Calculated properties

Calculations on a surface Ru atom (bonded to 3 H and 9 Ru, and to Br of the adsorbate; 0.1 Å above the adsorbate-free surface's top heavy atom) beside reacted Br2 (split into 2 × Br (on Ru)) on 1 ML H(fcc)/Ru(0001) (θ = 0.99 nm⁻²) with PBEsol ΔSCF on r2SCAN+rVV10 geometries (remark: other products may be lower) yield a Ru 3d5/2 binding energy (referenced to the Fermi level, calibrated to one measured line) of 279.94 eV and a Ru 3d5/2 core-level shift with respect to the substrate line of -0.06 eV.